Simulation summary

tetragonal Ge2SeTe (P4/mmm, tetragonal), at 2 gigapascals by PET-MAD-S 1.6 (machine-learned potential) (remark: without LO-TO splitting) → top zone-centre optical mode 92 1/cm
orthorhombic iron monotelluride (Cmcm, orthorhombic) by DFT (r2SCAN) (remark: not the ground state) → net spin moment 0.00 μ_B/atom